DFT results

Task: estimate the HSE06 result for Cu<sub>W</sub> in 2H-tungsten diselenide.
Answer: closest copper–selenium distance, charge state 0 2.41 angstrom, Cu off-site displacement, q = 0 0.50 angstrom, closest copper–selenium distance, charge state -1 2.39 angstrom, Cu off-site displacement, q = -1 0.49 angstrom, closest copper–selenium distance, charge state -2 2.39 angstrom and Cu off-site displacement, q = -2 0.49 angstrom